{"compound": "terbium manganite", "space_group": "Cmcm", "method": "r2SCAN", "E_f [eV atom⁻¹]": -2.9}
{"compound": "Sr3As14", "space_group": "P21/c", "method": "r2SCAN", "high-frequency dielectric constant ε∞": 10.38}
{"compound": "BeNiSiY", "space_group": "Cmcm", "system": "wavelength: 633, thickness: 10", "method": "PBEsol, from the optical spectrum", "free-carrier plasma energy [eV]": 3.68}
{"compound": "tetragonal silver tetraiodomercurate", "method": "at 0 K, r²SCAN+rVV10", "largest clamped electro-optic coefficient [pm/V]": 14.39, "maximum n³r (clamped) [pm/V]": 172.8, "best-direction ratio of clamped n³r to the dielectric constant along the field [pm/V]": 19.44}
{"compound": "AsCdK", "space_group": "P4/nmm", "method": "DD-RSH-CAM with spin-orbit coupling", "calculated electronic band gap [eV]": 1.0}
{"compound": "Sr2(C2HO4)2(C2O4)·2H2O", "space_group": "P21/c", "method": "r2SCAN", "magnetization M [μB per atom]": 0.0}
{"compound": "β-diplatinum silicide", "method": "r²SCAN, for the best-conducting or the mean polarisation", "remark": "above a zero of ε1 at 1.05 eV that is too damped to count", "energy of the lowest-lying plasmon mode for the most conducting or the mean polarization [eV]": 15.88}
{"compound": "Ag2Cl3K", "space_group": "Immm", "method": "r²SCAN+rVV10", "V/N [Å3/atom]": 24}